Simulation summary

Q: What does HSE give for B on Si's site next to interstitial Co in diamond cubic Si (Fd-3m) (charge 0, spin 1, about C3v symmetry, nucleus: Si with 4 Si at 2.36 to 2.41 Å and 1 Co at 2.44 Å, 2.44 Å from the atom with the most spin, mean of 3 alike) (remark: the isotropic part lacks core polarization)?
A: The ²⁹Si A-tensor principal component of least magnitude is -5.14 MHz, the ²⁹Si hyperfine parameter A_2 (principal values ordered by magnitude) is -7.43 MHz and the ²⁹Si A-tensor eigenvalue of greatest magnitude is -8.92 MHz.

Q: What does HSE give for a complex of phosphorus replacing silicon and a vacancy on the carbon sublattice in 4H-SiC (4H polytype, charge 0, spin 1/2, on the quasi-cubic site of C and the quasi-cubic site of Si, about Cs symmetry, nucleus: Si with 3 C at 1.89 to 1.98 Å, 3.01 Å from the atom with the most spin, mean of 2 alike) (remark: the isotropic part lacks core polarization)?
A: The ²⁹Si A-tensor principal component of least magnitude is -33.7 MHz, the ²⁹Si hyperfine parameter A_2 (principal values ordered by magnitude) is -38.9 MHz and the ²⁹Si A-tensor eigenvalue of greatest magnitude is -60.1 MHz.

Q: What does HSE give for Mg on Si's site next to P on Si's site in alpha-quartz SiO2 (P3221) (charge 0, spin 1/2, about C1 symmetry, nucleus: Si with 4 O at 1.60 to 1.65 Å, 1.65 Å from the atom with the most spin) (remark: HSE06, which gave the structure, may spread the hole too far; the isotropic part lacks core polarization)?
A: The ²⁹Si A-tensor principal component of least magnitude is 32.1 MHz, the ²⁹Si hyperfine parameter A_2 (principal values ordered by magnitude) is 34.9 MHz and the ²⁹Si A-tensor eigenvalue of greatest magnitude is 35.3 MHz.

Task: estimate the HSE result for germanium replacing silicon in beta-Si3N4 (charge -1, spin 1/2, about Cs symmetry, nucleus: Si with 4 N at 1.73 to 1.74 Å, 4.51 Å from the atom with the most spin) (remark: this charge is never the stable one; the isotropic part lacks core polarization).
Answer: ²⁹Si A-tensor principal component of least magnitude -18.2 MHz, ²⁹Si hyperfine parameter A_2 (principal values ordered by magnitude) -18.2 MHz and ²⁹Si A-tensor eigenvalue of greatest magnitude -20.9 MHz

Task: estimate the HSE result for a complex of carbon replacing nitrogen and a vacancy on the nitrogen sublattice in sinoite (Si2N2O) (charge -1, spin 1/2, about C1 symmetry, nucleus: Si with 1 O at 1.62 Å and 3 N at 1.70 to 1.72 Å, 2.95 Å from the atom with the most spin) (remark: the isotropic part lacks core polarization).
Answer: ²⁹Si A-tensor principal component of least magnitude -30.1 MHz, ²⁹Si hyperfine parameter A_2 (principal values ordered by magnitude) -30.3 MHz and ²⁹Si A-tensor eigenvalue of greatest magnitude -37.1 MHz

Q: What does HSE give for a vacancy on the silicon sublattice in zincblende Si0.5Ge0.5 (#216) (an ordered alloy, charge -3, spin 1/2, about C2v symmetry, nucleus: Si with 4 Ge at 2.40 to 2.44 Å, 4.47 Å from the atom with the most spin, mean of 4 alike) (remark: rough, as it's sensitive to the k-mesh; the isotropic part lacks core polarization)?
A: The ²⁹Si A-tensor principal component of least magnitude is -6.08 MHz, the ²⁹Si hyperfine parameter A_2 (principal values ordered by magnitude) is -6.17 MHz and the ²⁹Si A-tensor eigenvalue of greatest magnitude is -10.8 MHz.